formula  symmetry  case  method  remark  e²qQ/h for ¹⁷O [MHz]  local spin population from Voronoi analysis [electrons]
m-HfO2  -  nearest-neighbor Sn_Hf–Y_Hf pair, charge +1, spin 1, about C1 symmetry, nucleus: O with 2 Hf at 2.11 to 2.20 Å and 1 Y at 2.25 Å, with the most spin  r2SCAN on HSE06 geometries  -  -11.1  0.631
alpha-Al2O3  R-3c  La on Al's site next to interstitial Cu, charge 0, spin 1/2, about C1 symmetry, nucleus: O with 4 Al at 1.87 to 2.09 Å, 3.32 Å from the atom with the most spin  r2SCAN on HSE06 geometries  this charge is never the stable one  1.61  0.024